Calculated properties

crystal  symmetry  system  theory  remark  lowest optical phonon at the zone centre (negative if imaginary) [cm⁻¹]
MgSn5O6  P4mm  -  MACE-MPA-0+D3(BJ) (machine-learned potential)  -  28.23
C₆H₁₅N₃O₇  P2₁, #4  at 3 GPa  HSE06+D3(BJ)  -  37.09
Co₂Cu₃Pt₃  Pm, #6  -  EAM (force field)  -  73.32
Au₄BSi  C2/m, #12  -  DFT-PBEsol  -  -228.8
ZnSe  P6₃mc, #186  -  DFT-PBEsol  -  20.90
In₅AlP₃Sb₃  Amm2, #38  -  MACE-MPA-0 (machine-learned potential)  -  19.86
In₂Bi  Fm-3m, #225  -  DFT-PBEsol  doubtful: differences from other cells or methods may come from unequal k-meshes, smearings or other settings  79.81
TaIr₂Co  Ama2, #40  -  SevenNet-0 (machine-learned potential)  -  54.11
Co₄Pt₃  I4/mmm, #139  -  DFT-PBEsol  -  67.47
Pb₂SSe  -  free-standing 2D crystal  DFT-r2SCAN  -  33.25
Mg₄LaIn₃  P4/mmm, #123  -  HISS  -  56.36
Zr₂CdC  P6₃/mmc, #194  -  PET-OMat-S (machine-learned potential)  -  38.14